Computed values

Calculations on an O atom (of a hydroxyl; neighbours Ga at 1.84 Å (which has 4 O), In at 2.13 Å (5 O); H at 1.055 Å; 1.05 Å from the defect) at an O vacancy holding two H (charge +2; as one H on metal and a hydroxyl; the missing O was bonded to 3 In; nearest metals In at 2.0 Å, In at 2.1 Å, In at 2.3 Å, Zn at 3.1 Å and In at 3.2 Å) in InGaZnO4 (amorphous) with HSE06 on r2SCAN geometries (remark: such values missed their lab check; a learned potential made the glass) yield a ¹⁷O quadrupole coupling constant (C_Q) of 5.81 MHz and a ηQ of 0.11. With r2SCAN with semicore states, we obtain for an O atom (bonded to 4 In at 2.13 to 2.37 Å) in In2O3 (amorphous) (melt-quench model no. 2, without defects) (remark: such values missed their lab check; a learned potential made the glass) a ¹⁷O quadrupole coupling constant (C_Q) of 1.11 MHz. Calculations on an O atom (bonded to 2 Ga and 1 Zn; 3.13 Å from the defect) at interstitial H (charge -1; as H on metal; nearest metals Ga at 1.5 Å, Ga at 2.0 Å, Ga at 3.2 Å, Zn at 3.3 Å and Ga at 3.6 Å) in a-Ga-Zn-O (cation ratio Ga:Zn = 5:1) with HSE06 on r2SCAN geometries (remark: such values missed their lab check; a learned potential made the glass; usually not the lowest form at this charge; includes a lasting rearrangement of the glass) yield a ¹⁷O quadrupole coupling constant (C_Q) of 4.79 MHz. With r2SCAN meta-GGA, we obtain for an O atom (bonded to 3 Zn at 1.90 to 1.94 Å) (the lower in coupling of 2 such) in a-Ga-Zn-O (cation ratio Ga:Zn = 1:5) (melt-quench model no. 1, without defects) (remark: such values missed their lab check; a learned potential made the glass; the sign means little, as η is near 1) a ¹⁷O quadrupole coupling constant (C_Q) of -2.37 MHz and a ηQ of 0.99. With LAK on r2SCAN geometries, we obtain for an O atom (bonded to 4 In; 3.16 Å from the defect) at an O vacancy (charge +2; the missing O was bonded to 4 In; nearest metals In at 2.3 Å, In at 2.4 Å, In at 2.4 Å, In at 2.8 Å and In at 3.4 Å) in non-crystalline In–Ga–Zn oxide with [In]:[Ga]:[Zn] = 10:1:1 (remark: such values missed their lab check; a learned potential made the glass) a ¹⁷O quadrupole coupling constant (C_Q) of -0.66 MHz. Calculations on an O atom (bonded to 1 Ga and 2 Zn; 3.89 Å from the defect) at interstitial H (charge +1; as a hydroxyl; nearest metals Zn at 2.4 Å, Ga at 2.5 Å, Zn at 2.6 Å, Zn at 2.8 Å and Zn at 2.9 Å) in non-crystalline In–Ga–Zn oxide with [In]:[Ga]:[Zn] = 1:3:6 with r2SCAN meta-GGA (remark: such values missed their lab check; a learned potential made the glass) yield a ¹⁷O quadrupole coupling constant (C_Q) of 5.02 MHz and a ηQ of 0.08.